First-principles data

Compound & System & Functional & Remark & O 1s XPS binding energy shift vs. the mean over O atoms in the defect-free film [eV] \\
\hline
amorphous InGaZnO4 of low density (4.75 g/cm³) & O atom (neighbours Ga at 1.88 Å (which has 4 O), Ga at 1.91 Å (4 O), In at 2.29 Å (5 O); 2.28 Å from the defect) at an O vacancy (charge +2; the missing O was bonded to 2 In and 1 Ga; nearest metals In at 1.9 Å, In at 2.5 Å, Ga at 2.7 Å, Ga at 3.4 Å and In at 3.8 Å) & r2SCAN ΔSCF & not checked against measurements; a learned potential made the glass; without the cell's charged background, about 0.2 eV higher per unit of positive charge & 0.58 \\